Computed values

| compound | space group | case | method | result | experimental value |
|---|---|---|---|---|---|
| MgO₆Sc₂Sn | R3̄ | - | DFT (r2SCAN) | magnetic moment 0.0 μB/atom | - |
| CaLi₂MgN₄SiSr | P2₁/m | - | HSEsol | V/N 12 Å^3/atom | - |
| alpha-SSn | Pnma | - | r²SCAN+rVV10 | density 5.10 g/cm³; cohesion energy 3.79 eV/atom | density = 5.22 g/cm³ (orthorhombic, 298 K), cohesive energy = 682 kJ/mol (heats of formation) |
| Mg6PdHf5Br36 | P321 | (10-10) surface | DFT (r2SCAN) | surface energy γ 0.2 J m-2 | - |